Calculations on a C atom (in a molecule with no bond to the surface; bonded to O and Mo; one of 6 alike) of intact adsorbed Mo(CO)6 on amorphous SiO2 with 4.1 OH groups/nm² (adsorbed at an areal density of 0.69/nm²) with PBEsol ΔSCF on r2SCAN+rVV10 geometries (remark: not checked against measurements; one small patch, and a learned potential made the glass; the surface is metastable, as it has a lower form) yield a core-level C 1s binding-energy shift (relative to C bonded to O and Mo in gaseous hexacarbonylmolybdenum) of -0.66 eV.